Computed values

r2SCAN+rVV10 predicts that the reaction Hacac → C5H7O2* + H* (by C-H scission; Hacac = acetylacetone (enol)) on bare Ru(0001) surface (1.01 nm² cell) (remark: not checked against measurements) has an adsorbed-product state energy with respect to the isolated reactants (with annealing of the surface) of -3.00 eV. optB88-vdW//rev-vdW-DF2 predicts that the reaction COH* → CO* + H* on Rh(211) (remark: not checked against measurements) has a ΔE of reaction with adsorbates at infinite separation of -0.95 eV. rev-vdW-DF2 on r2SCAN+rVV10 geometries predicts that the reaction Si-C + H2O → Si-OH + H-C of one molecule with one Si-C bond in SiBCN (amorphous, 8 at% H, model formula Si28B24N54C8H10) (at one 1.9 Å bond picked as typical, with the attacked Si bonded to 2 N and 2 C, and the leaving C to 2 B and 2 Si at angles of 95°, 115° and 130° to the bond) (remark: the same calculation in r2SCAN+rVV10 missed its lab check on reaction energies; the glass is a bond-switching model; other bonds change too; this glass's gap and easiest reactions may be those of defects; the attacked bond doesn't fully break) has an energy of reaction from the separated gas molecule and glass, negative when energetically favored of 1.58 eV. rev-vdW-DF2//r2SCAN+rVV10 gives the reaction Ru(PhEt)(Et-chd) → Ru(PhEt)* + Et-chd (Ru(PhEt)(Et-chd) = (1-ethyl-1,4-cyclohexadiene)(ethylbenzene)ruthenium) at a full inhibitor layer of butylphosphonic acid (bound by BuPO3H2 + OH* → PC4H10O3* + H2O; 3.4 per nm²), less one molecule per cell, on amorphous SiO2 film surface with an areal OH density of 4.1/nm² (1.45 nm² cell) (remark: not checked against measurements; one patch of a glass that a learned potential made; the separated products may be too high; the slab has a lower form) an overall reaction energy, separated reactants to separated products of 2.43 eV. HSE06-D3(BJ)//r2SCAN+rVV10 gives the reaction H* + H* → H2(g) (recombinative desorption) at the two atoms of one dimer (Si-H and Ge-H) on otherwise Cl-terminated Si(001)-(2×1) (2.36 nm² cell) (remark: not checked against measurements; other bonds change too; the surface rearranged as it relaxed) a ΔE to the non-interacting products (reaction energy) of 1.86 eV, a ΔEr to the adsorbed product state, prior to desorption of 1.71 eV and an energy of desorption of the gaseous product of 0.15 eV. optB88-vdW//r2SCAN+rVV10 predicts that the reaction C6H6 → C6H5* + H* (by C-H scission, with the H going to the surface's N) on bare TiN(100) slab (1.16 nm² cell) (remark: not checked against measurements; its electronic state is in doubt) has an adsorbed-product state energy with respect to the isolated reactants of 0.68 eV. rev-vdW-DF2 gives the reaction Si2H6* + Cl* → SiH3SiH2* + HCl* on Co/Si-terminated CoSi(100) (remark: not checked against measurements) a ΔE of reaction with adsorbates at infinite separation of 0.43 eV. optB88-vdW//rev-vdW-DF2 gives the reaction Ti(CH3)* → Ti(CH2)* + H* on Si-terminated C49-TiSi2(021) (axes a < c < b) (remark: this method puts whole depositions too far uphill) a ΔE of reaction with adsorbates at infinite separation of 0.15 eV. rev-vdW-DF2 gives the reaction cyclo[CH(SiI)CHCHCHCH]* → (Cp)* + SiI* on Ni/Si-terminated NiSi(111) (remark: not checked against measurements) a ΔE of reaction with adsorbates at infinite separation of -0.85 eV. RPBE//rev-vdW-DF2 predicts that nitrogen transfer from adsorbed CH3N to the Si-terminated TiSi(210) surface (b < c < a setting) to form adsorbed CH3 (remark: not checked against measurements) has a ΔE of reaction with adsorbates at infinite separation of 0.31 eV. r2SCAN+rVV10//rev-vdW-DF2 gives the reaction cyclo[CH(SiI)CHCHCHCH]* → (Cp)* + SiI* on Si-terminated Mo3Si(110) (remark: not checked against measurements) a ΔE of reaction with adsorbates at infinite separation of 0.07 eV. ωB97M-V//r2SCAN+rVV10 predicts that the reaction O-H* + O-ZnEt* → (O)2Zn* + C2H6 (later ligand exchange; following O-H* + ZnEt2 → O-ZnEt* + C2H6; the grafted Zn is bonded to one O and one OH of the surface) on hydroxylated monoclinic HfO2(-111), with 2.3 terminal OH and 2.3 bridging OH per nm² (1.31 nm² cell) (remark: not checked against measurements) has a ΔE to the non-interacting products (reaction energy) of 1.37 eV, a reaction energy to separated products at the most favorable site found of 1.29 eV, a ΔEr to the adsorbed product state, prior to desorption of 0.96 eV and an energy of desorption of the gaseous product of 0.41 eV.